DFT results

## CoGeO3 in R-3
r2SCAN+U results
formation energy: -1.7 eV/atom

## C6H14CuN2O6 in P2_1, monoclinic
r2SCAN+rVV10 results
formation energy: -0.6 eV/atom

## Li2AcBS4 in I-42m, tetragonal
DFT-r2SCAN results
formation energy: -1.5 eV/atom

## YbPt3Ga2 in P6/mmm
DFT-r2SCAN results
formation energy: -1.0 eV/atom